According to DD-PBE0 on HSE06 geometries, Ag on In's site in bixbyite In2O3 in Ia-3 (charge +1, spin 1/2, on the In site with 6 O at a mean 2.18 Å, about Ci symmetry, nucleus: In with 6 O at 2.13 to 2.28 Å, 3.37 Å from the atom with the most spin, mean of 2 alike) (remark: the isotropic part lacks core polarization) has an A_iso(¹¹⁵In) of -58.0 MHz and a b(¹¹⁵In) (A∥ = a + 2b) of -0.72 MHz.